## Mo5B2Sb (I4/mcm)
r2SCAN+rVV10 results
crystal density: 9.40 g/cm3
E<sub>coh</sub> per atom: 5.80 eV/atom
density of states at the Fermi energy: 0.66 per eV per atom

## Cu<sub>2</sub>B<sub>3</sub>N<sub>3</sub>I<sub>2</sub> (No. 150)
r2SCAN+rVV10 results
crystal density: 4.41 g/cm3
E<sub>coh</sub> per atom: 5.30 eV/atom

## Cs-Ba-Pd compound Cs<sub>2</sub>Ba<sub>6</sub>Pd (No. 164)
r2SCAN+rVV10 results
crystal density: 3.39 g/cm3
decomposition energy ΔE<sub>d</sub> (compound minus competing phases): 39 meV atom⁻¹
E<sub>coh</sub> per atom: 2.26 eV/atom
density of states at the Fermi energy: 0.63 per eV per atom

## LaBi2O4I (P4/mmm)
r2SCAN+D4 results
crystal density: 8.00 g/cm3
decomposition energy ΔE<sub>d</sub> (compound minus competing phases): -70 meV atom⁻¹

## Rh-Cu-Sn compound Rh<sub>3</sub>CuSn<sub>2</sub> (No. 164)
DFT-r2SCAN results
crystal density: 10.97 g/cm3
decomposition energy ΔE<sub>d</sub> (compound minus competing phases): 43 meV atom⁻¹
E<sub>coh</sub> per atom: 4.79 eV/atom
density of states at the Fermi energy: 0.71 per eV per atom

## CdBiO<sub>2</sub>Br (No. 63)
r2SCAN+rVV10 results
crystal density: 7.61 g/cm3
decomposition energy ΔE<sub>d</sub> (compound minus competing phases): 44 meV atom⁻¹
E<sub>coh</sub> per atom: 3.48 eV/atom

## Sc<sub>2</sub>AgPTe<sub>2</sub> (No. 160)
r2SCAN+rVV10 results
crystal density: 5.43 g/cm3
E<sub>coh</sub> per atom: 4.47 eV/atom
density of states at the Fermi energy: 0.145 per eV per atom

## Ra<sub>2</sub>RuH<sub>6</sub> (radium ruthenium hydride) (No. 225)
r2SCAN+rVV10 results
crystal density: 6.73 g/cm3
decomposition energy ΔE<sub>d</sub> (compound minus competing phases): -228 meV atom⁻¹
E<sub>coh</sub> per atom: 3.28 eV/atom